Simulation summary

With LDA, we obtain for HfO2 with the monoclinic P21/c structure and dual cation substitution by Y (6.25%) and Nb (6.25%) (+2% biaxial strain relative to the polar phase's (001) plane, lowest-energy orientation for this phase, one Hf28Y2Nb2O64 SQS cell) (remark: not checked against measurements) a film energy relative to the polar orthorhombic phase (Pca2_1) film of -74.0 meV per formula unit. With HSE06 on r²SCAN+rVV10 geometries, we obtain for t-ZrO2:Ga (P42/nmc) with 12.5% Ga on the cation sublattice and 3.12% charge-compensating V_O on the O sublattice (0% biaxial strain relative to the polar phase's (111) plane, lowest-energy orientation for this phase, one Zr28Ga4O62 SQS cell) (remark: the same calculation in r2SCAN+rVV10 missed its lab check; the polar phase is strongly distorted; the tetragonal cell is distorted, and is tetragonal only on average) a film energy relative to the polar orthorhombic phase (Pca2_1) film of -25.5 meV per formula unit. With r²SCAN+rVV10, we obtain for t-Hf0.5Zr0.5O2:Sr (P42/nmc) with 3.12% Sr on the cation sublattice and 1.56% charge-compensating V_O on the O sublattice (-2% biaxial strain relative to the polar phase's (001) plane, lowest-energy orientation for this phase, one Zr16Hf15SrO63 SQS cell) (remark: this method missed its lab check) a film energy relative to the polar orthorhombic phase (Pca2_1) film of 34.4 meV per formula unit. Calculations on Lu-substituted Pbca HfO2 (antipolar orthorhombic), Lu/(all cations) = 6.25%, compensating O vacancy site fraction = 1.56% (+2% biaxial strain relative to the polar phase's (111) plane, lowest-energy orientation for this phase, one Hf30Lu2O63 SQS cell) with LDA (remark: not checked against measurements) yield a film energy relative to the polar orthorhombic phase (Pca2_1) film of -10.7 meV per formula unit. With r2SCAN, we obtain for antipolar orthorhombic (Pbca) ZrO2 with La on 6.25% of the cation sites and Nb on 6.25% of the cation sites (clamped to the polar phase's (001) plane at 0% biaxial strain, in its own lowest orientation, one quasi-random Zr28La2Nb2O64 cell) (remark: not checked against measurements) a film energy relative to the polar orthorhombic phase (Pca2_1) film of -5.8 meV per formula unit. With HSE06 on r²SCAN+rVV10 geometries, we obtain for antipolar orthorhombic (Pbca) ZrO2 with Zn on 3.12% of the cation sites and compensating vacancies on 1.56% of the O sites (clamped to the polar phase's (001) plane at 0% biaxial strain, in its own lowest orientation, one quasi-random Zr31ZnO63 cell) (remark: not checked against measurements) a film energy relative to the polar orthorhombic phase (Pca2_1) film of -1.4 meV per formula unit. With LDA, we obtain for t-ZrO2:Lu (P42/nmc) with 6.25% Lu on the cation sublattice and 1.56% charge-compensating V_O on the O sublattice (-2% biaxial strain relative to the polar phase's (001) plane, lowest-energy orientation for this phase, one Zr30Lu2O63 SQS cell) (remark: the same calculation in r2SCAN+rVV10 missed its lab check) a film energy relative to the polar orthorhombic phase (Pca2_1) film of -32.3 meV per formula unit. With r²SCAN+rVV10, we obtain for centrosymmetric orthorhombic (Pbcn) HfO2 with Gd dopants on 6.25% of the metal sites and dopant-compensating vacancies on 1.56% of the O sites (+3% biaxial strain relative to the polar phase's (111) plane, lowest-energy orientation for this phase, one Hf30Gd2O63 SQS cell) (remark: not checked against measurements) a film energy relative to the polar orthorhombic phase (Pca2_1) film of 44.0 meV per formula unit. With HSE06 on r²SCAN+rVV10 geometries, we obtain for Sr-doped m-Hf0.5Zr0.5O2 (P21/c), 6.25 cat% Sr, with 3.12% compensating O vacancies (0% biaxial strain relative to the polar phase's (111) plane, lowest-energy orientation for this phase, one Hf15Zr15Sr2O62 SQS cell) (remark: not checked against measurements; the monoclinic phase is strongly distorted) a film energy relative to the polar orthorhombic phase (Pca2_1) film of 29.4 meV per formula unit. With r2SCAN, we obtain for monoclinic (P21/c) ZrO2 with uncompensated vacancies on 1.56% of the O sites (clamped to the polar phase's (001) plane at +2% biaxial strain, in its own lowest orientation, Zr32O63 cell) (remark: not checked against measurements) a film energy relative to the polar orthorhombic phase (Pca2_1) film of -75.0 meV per formula unit. With r2SCAN, we obtain for N-substituted m-phase ZrO2 (P21/c) with an anion-site N fraction of 3.12% and a compensating O-vacancy fraction of 1.56% (pseudomorphic to the polar phase's (001) plane biaxially strained by -2%, adopting its own minimum-energy orientation, Zr32O61N2 cell) (remark: not checked against measurements) a film energy relative to the polar orthorhombic phase (Pca2_1) film of -43.6 meV per formula unit. Calculations on Ti-doped monoclinic HfO2 (P21/c) with 12.5% of cation sites substituted (0% biaxial strain relative to the polar phase's (001) plane, lowest-energy orientation for this phase, one Hf28Ti4O64 SQS cell) with r2SCAN (remark: not checked against measurements) yield a film energy relative to the polar orthorhombic phase (Pca2_1) film of -55.6 meV per formula unit. Calculations on the polar Pca2₁ phase of HfO2 with 6.25 cat.% La and compensating vacancies on 1.56% of O sites (-2% biaxial strain relative to the polar phase's (111) plane, lowest-energy orientation for this phase, one Hf30La2O63 SQS cell) with PBEsol (remark: not checked against measurements) yield a film energy relative to the polar orthorhombic phase (Pca2_1) film of -1.0 meV per formula unit. With r2SCAN, we obtain for In-substituted Pbca ZrO2 (antipolar orthorhombic), In/(all cations) = 6.25%, compensating O vacancy site fraction = 1.56% (0% biaxial strain relative to the polar phase's (001) plane, lowest-energy orientation for this phase, one Zr30In2O63 SQS cell) (remark: not checked against measurements) a film energy relative to the polar orthorhombic phase (Pca2_1) film of -5.7 meV per formula unit. With LDA, we obtain for polar orthorhombic (Pca21) HfO2 with Sn on 6.25% of the cation sites (clamped to the polar phase's (111) plane at +2% biaxial strain, in its own lowest orientation, one quasi-random Hf30Sn2O64 cell) (remark: not checked against measurements) a film energy relative to the polar orthorhombic phase (Pca2_1) film of 0.0 meV per formula unit. Calculations on the polar Pca2₁ phase of ZrO2 with 6.25 cat.% Nd and compensating vacancies on 1.56% of O sites (+2% biaxial strain relative to the polar phase's (111) plane, lowest-energy orientation for this phase, one Zr30Nd2O63 SQS cell) with r²SCAN+rVV10 (remark: not checked against measurements) yield a film energy relative to the polar orthorhombic phase (Pca2_1) film of 0.0 meV per formula unit.